1. KLiSe (space group P-6m2), on the lattice of KLiS: r2SCAN meta-GGA mean distance to the nearest neighbour 2.704 Å, mean distance from the Se site to its 3 nearest neighbours 2.393 Å
2. TiNi4Ga (space group Cmmm), on the lattice of ScNi4Ga: r2SCAN meta-GGA mean distance to the nearest neighbour 2.435 Å, mean distance from the Ti site to its 18 nearest neighbours 2.983 Å
3. AlB2-type ScZn₂, -3% biaxial strain in the (0001) plane, other dimensions held: r2SCAN meta-GGA mean distance to the nearest neighbour 2.572 Å, shortest distance from Zn to its first shell of neighbours 2.412 Å, longest distance from Zn to its first shell of neighbours 2.412 Å
4. cristobalite-type PNO (space group I2₁2₁2₁, #24), -3% biaxial strain in the (010) plane, other dimensions held: r2SCAN meta-GGA mean distance to the nearest neighbour 1.567 Å, shortest distance from N to its first shell of neighbours 1.559 Å, longest distance from N to its first shell of neighbours 1.559 Å
5. BeTe (space group P42/mnm), +2% uniaxial strain along [110], other dimensions held: r2SCAN meta-GGA mean distance to the nearest neighbour 2.441 Å, shortest distance from Be to its first shell of neighbours 2.437 Å, longest distance from Be to its first shell of neighbours 2.498 Å
6. lanthanum phosphate (LaPO₄) (space group I4₁/a, #88), on the lattice of LaAsO4: r2SCAN meta-GGA mean distance to the nearest neighbour 1.730 Å, mean distance from the P site to its 4 nearest neighbours 1.559 Å
7. TiTeH₂ (space group R3̄m, #166), on the lattice of HfTeH2: r2SCAN+rVV10 mean distance to the nearest neighbour 2.164 Å, mean distance from the Ti site to its 7 nearest neighbours 2.120 Å
8. L12 Pt₃Ag (space group Pm3̄m, #221), +1.6% uniaxial strain along [001], other dimensions held: r2SCAN meta-GGA mean distance to the nearest neighbour 2.806 Å, shortest distance from Ag to its first shell of neighbours 2.806 Å, longest distance from Ag to its first shell of neighbours 2.829 Å